First-principles data

r2SCAN run on elemental iron [I4/mmm], under uniaxial strain of -0.8% in the [100] direction finished: density of states N(E) averaged over approximately EF ± 0.4 eV = 1.082 states/eV per atom, largest on-site spin moment = 2.480 μB, E_strain = 1.090 meV/atom, uniaxial stress (tension positive) = -3.386 GPa [expt.: unstrained Fe (γ, Fm-3m): ordered moment = 0.7 μB (for Fe, neutron diffraction)]
r2SCAN run on MnFeCo₂Pt₂Ni₂ [P4/mmm] (remark: doubtful: it relaxed to a cell whose proportions differ from the given one's by over 8%) finished: density of states N(E) averaged over approximately EF ± 0.4 eV = 0.650 states/eV per atom, DOS spin polarization near EF = -54.05 %, largest on-site spin moment = 3.720 μB
PBE run on CoNi₃Si₈ [R-3m] finished: density of states N(E) averaged over approximately EF ± 0.4 eV = 0.232 states/eV per atom
PBE run on HfZrNbN₃ [P-3m1], under uniaxial strain of +2% in the [11-20] direction finished: density of states N(E) averaged over approximately EF ± 0.4 eV = 0.401 states/eV per atom, E_strain = 3.747 meV/atom, uniaxial stress (tension positive) = 5.451 GPa
PBEsol run on C14 HfAl₂ [P6₃/mmc], (0001)-plane biaxial strain: +3%, cell clamped out of plane (remark: doubtful: the average over energy may be far from the value at the Fermi level itself, and can even change the other way) finished: density of states N(E) averaged over approximately EF ± 0.4 eV = 0.407 states/eV per atom
RPBE run on Ti₃VO₈ [P-4m2], under an applied pressure of 5 GPa finished: density of states N(E) averaged over approximately EF ± 0.4 eV = 0.232 states/eV per atom, DOS spin polarization near EF = 91.63 %, largest on-site spin moment = 0.955 μB
optB86b-vdW run on Ti₃VS₅Se₃ [P3m1], lattice parameters set to Mo₃VS₅Se₃ values finished: density of states N(E) averaged over approximately EF ± 0.4 eV = 0.516 states/eV per atom, DOS spin polarization near EF = -1.21 %, largest on-site spin moment = 0.709 μB
optB86b-vdW run on W3MoB8 [P3m1] finished: density of states N(E) averaged over approximately EF ± 0.4 eV = 0.284 states/eV per atom
PBEsol run on pyrite-type nickel disulphide, (001)-plane biaxial strain: -1% finished: density of states N(E) averaged over approximately EF ± 0.4 eV = 0.691 states/eV per atom, E_strain = 1.569 meV/atom, mean in-plane stress σ∥ (positive = tensile) = -1.663 GPa
r2SCAN run on PdNi₆AgIn₄ [Pmm2], (001)-plane biaxial strain: +0.75% finished: density of states N(E) averaged over approximately EF ± 0.4 eV = 0.702 states/eV per atom
r2SCAN run on Ru3IrO8 [Cmmm], -1% biaxial strain in the (010) plane finished: density of states N(E) averaged over approximately EF ± 0.4 eV = 0.486 states/eV per atom, E_strain = 5.108 meV/atom, mean in-plane stress σ∥ (positive = tensile) = -7.494 GPa
rev-vdW-DF2 run on NbMo₂ReS₈ [P3m1], (0001)-plane biaxial strain: -1.5% finished: density of states N(E) averaged over approximately EF ± 0.4 eV = 0.400 states/eV per atom, DOS spin polarization near EF = 3.60 %, E_strain = 6.397 meV/atom, mean in-plane stress σ∥ (positive = tensile) = -3.398 GPa
PBEsol run on WTiO₄ [P2₁/c], under uniaxial strain of +1% in the [100] direction finished: density of states N(E) averaged over approximately EF ± 0.4 eV = 0.549 states/eV per atom
PBEsol run on SnSi₂ [P3m1], lattice parameters set to GeSi₂ values finished: density of states N(E) averaged over approximately EF ± 0.4 eV = 0.119 states/eV per atom
SCAN run on Pd₃Ni₄ [R3m], without spin polarization (remark: doubtful) finished: density of states N(E) averaged over approximately EF ± 0.4 eV = 1.793 states/eV per atom
AM05 run on TiWAl₂Co₂ [Imm2] finished: density of states N(E) averaged over approximately EF ± 0.4 eV = 1.160 states/eV per atom